Si: the Si(001) surface with 4 O added, structure 545af9 by PBEsol -> energy from the start -1.51 eV